First-principles data

[linear response in r2SCAN] ThCr2Si2-type Co2ScSi2: electron-phonon coupling λ = 0.20
[r2SCAN] AgCu2PSe4 (I-42m, No. 121): bulk modulus = 64 GPa
[r2SCAN+rVV10] C2N2S2Sn (P-1, No. 2): density = 2.87 g/cm³, energy above competing phases = 357 meV/atom, cohesive energy = 4.81 eV/atom
[r2SCAN] Cu2S5Sr2Zr (C2/m, No. 12): volume = 20.7 Å³ per atom